First-principles data

Formula & Symmetry & Method & Result \\
\hline
CaRh3Si2 & P6/mmm, no. 191 & r2SCAN & minimum Rh–Si interatomic distance 2.40 Å; minimum Ca–Si interatomic distance 3.23 Å \\
ZrTiInN & P-3m1, no. 164 & r2SCAN & minimum Ti–N interatomic distance 2.12 Å; minimum Zr–N interatomic distance 2.25 Å; minimum Ti–In interatomic distance 3.00 Å \\
UPdSb & P63/mmc & r2SCAN & minimum Pd–Sb interatomic distance 2.67 Å; minimum U–Pd interatomic distance 3.29 Å \\
Rb2RuBr2F4 & P-1 & r2SCAN & minimum Ru–F interatomic distance 1.90 Å; minimum Ru–Br interatomic distance 2.49 Å; minimum Rb–F interatomic distance 2.85 Å \\
SrIn2Ga2 & I4/mmm & r2SCAN & dNN(Ga–Ga) 2.48 Å; minimum In–Ga interatomic distance 2.82 Å; minimum Sr–Ga interatomic distance 3.54 Å \\
UOs3 & Pm-3m, no. 221 & r2SCAN & minimum U–Os interatomic distance 2.83 Å \\
K3PrHo2Te6 & C2/m, no. 12 & r2SCAN+rVV10 & minimum Ho–Te interatomic distance 3.08 Å; minimum Pr–Te interatomic distance 3.19 Å; minimum K–Te interatomic distance 3.43 Å \\
YbV(AsO4)2 & C2/m, no. 12 & r2SCAN+U & minimum As–O interatomic distance 1.66 Å; minimum V–O interatomic distance 1.90 Å; minimum Yb–O interatomic distance 2.24 Å \\